DFT results

crystal	symmetry	method	remark	result	expt.
NbPtAl	Cmcm	r²SCAN	-	density 11.11 g/cm³; energy above competing phases 2 meV/atom; states at Fermi level 0.34 per eV per atom	-
Ta3Au	P4/nmm	r²SCAN	-	formation energy -0.10 eV/atom	-
ZnAl2O4 spinel	Fd-3m	DD-RSH-CAM with spin-orbit coupling	-	calculated excess of the least direct gap over the band gap by DD-RSH-CAM 0.00 eV	-
(0001) GaScTe<sub>3</sub> surface	R3m, #160	r2SCAN+rVV10	may be polar	surface energy 0.20 J/m2	-
WC-type tantalum carbide	-	r²SCAN	-	density 13.86 g/cm³; cohesive energy 8.05 eV/atom; states at Fermi level 0.379 per eV per atom	TaC (B1, Fm-3m): cohesive energy = 1635 kJ/mol, or 8.473 eV per atom; TaC (Fm-3m): density = 14.48 g/cm³ (theoretical density)
ThCu<sub>2</sub>Ba<sub>2</sub>S<sub>5</sub>	C2/m, #12	r²SCAN	-	magnetic moment 0.00 μB/atom	-
SnCdRh	P4/nmm, #129	r²SCAN	-	magnetic moment 0.00 μB/atom	-
La8PdTa7O31F	P1	r2SCANh	-	formation energy -3.36 eV/atom	-